formula & symmetry & system & method & shortest Cl-Ta interatomic distance [Å] & shortest Cl-N interatomic distance [Å] & distance from Cl to the nearest ideal N lattice site (vacant) [Å] \\
\hline
TaN (tantalum nitride) & P$\bar{6}$2m & interstitial Cl, most stable site, Cl takes a site of N and pushes that atom out, Cl next to 5 Ta and 3 N, host N displaced off the lattice sites & r2SCAN & 2.21 & 2.50 & 0.22 \\